Simulation summary

According to r²SCAN+rVV10, a neutral Zn atom on Al's site in clean (110) surface of AlSb (A = 1.61 nm² per surface cell) has a Bader charge of the Zn atom (in the top atomic layer) of 0.32 e, a Bader charge of the Zn atom (in the second atomic layer) of 0.33 e, a Bader charge of the Zn atom (in the third atomic layer) of 0.34 e, a Bader charge of the Zn atom (in the fourth atomic layer) of 0.35 e and a Bader charge of the Zn atom (in the sixth atomic layer) of 0.35 e.